Computed values

Sc8HfN6 in R-3 by r2SCAN, with independent particles → film's extinction coefficient k at 365 nm 0.88, film's refractive index n at 365 nm 1.75